DFT results

* SbNSe in P21/c, -1% biaxial strain in the (001) plane: rev-vdW-DF2 lattice parameter a 8.614 angstrom, b-axis length 4.665 angstrom, unit-cell edge length c 9.225 angstrom, theoretical density 3.888 g/cm^3, mean nearest-neighbour (NN) spacing 2.094 angstrom, distance from nitrogen to the closest atom in its first coordination shell 1.112 angstrom
* ordered Zn0.5Cd0.5Sn2O3 in Pm, external pressure of 2.5 GPa: DFT (r2SCAN) lattice parameter a 5.571 angstrom, b-axis length 4.024 angstrom, unit-cell edge length c 8.932 angstrom, theoretical density 6.209 g/cm^3, mean nearest-neighbour (NN) spacing 2.079 angstrom, distance from zinc to the closest atom in its first coordination shell 1.919 angstrom
* ordered Ga0.625Al0.375Te0.125Se0.875 in P3m1: HSE06+D3 lattice parameter a 3.792 angstrom, unit-cell edge length c 33.24 angstrom, theoretical density 4.453 g/cm^3, mean nearest-neighbour (NN) spacing 2.468 angstrom, distance from tellurium to the closest atom in its first coordination shell 2.594 angstrom, maximum distance from Te to its first-shell neighbors 2.594 angstrom
* CuV4 in Fmmm, external pressure of 12 GPa: DFT (r2SCAN) lattice parameter a 3.015 angstrom, b-axis length 3.826 angstrom, unit-cell edge length c 21.03 angstrom, theoretical density 7.317 g/cm^3, mean nearest-neighbour (NN) spacing 2.436 angstrom, Cu-site bond length averaged over the 8 nearest neighbours 2.494 angstrom
* AuAsO4 in C2/c: hybrid DFT (HSE06) lattice parameter a 7.994 angstrom, b-axis length 6.175 angstrom, unit-cell edge length c 7.822 angstrom, theoretical density 5.820 g/cm^3, mean nearest-neighbour (NN) spacing 1.746 angstrom, conventional unit-cell parameter β 96.95 deg
* Mo2NbS3Se3 in P3m1, uniaxially strained by -1% along [1-100]: r²SCAN+D3(BJ) lattice parameter a 3.267 angstrom, unit-cell edge length c 18.78 angstrom, theoretical density 5.873 g/cm^3, mean nearest-neighbour (NN) spacing 2.459 angstrom, distance from sulfur to the closest atom in its first coordination shell 2.411 angstrom, maximum distance from S to its first-shell neighbors 2.443 angstrom
* Fe7Sn in I4/mmm, uniaxially strained by -3% along [001]: DFT (PBEsol) lattice parameter a 4.073 angstrom, unit-cell edge length c 11.54 angstrom, theoretical density 8.841 g/cm^3, mean nearest-neighbour (NN) spacing 2.462 angstrom, distance from tin to the closest atom in its first coordination shell 2.567 angstrom, maximum distance from Sn to its first-shell neighbors 2.884 angstrom
* AsF4 in P1: r²SCAN+D3(BJ) lattice parameter a 4.704 angstrom, b-axis length 4.734 angstrom, unit-cell edge length c 6.739 angstrom, theoretical density 3.682 g/cm^3, mean nearest-neighbour (NN) spacing 1.740 angstrom, distance from arsenic to the closest atom in its first coordination shell 1.713 angstrom